Crystal	System	Functional	Remark	log10 of the forward rate constant in s⁻¹ at 200 °C	log10 of the forward rate constant in s⁻¹ at 300 °C	log10 of the forward rate constant in s⁻¹ at 400 °C	Base-10 logarithm of the per-site reverse rate constant in s⁻¹ at 300 °C and unit coverages
dissociation of adsorbed HCHO into adsorbed CH2 and O on CO-precovered Mo(110) (12.5 CO per nm²)	A = 1.12 nm²	harmonic transition-state theory on optB88-vdW//rev-vdW-DF2	the same calculation in rev-vdW-DF2 missed its lab check on clean surfaces' barriers	4.0	5.6	6.8	-5.1
Cl-transfer step from adsorbed SiCl3 to the Rh(100) surface, SiCl3* → SiCl2* + Cl*	-	harmonic transition-state theory on RPBE//rev-vdW-DF2	-	11.7	11.8	11.9	5.2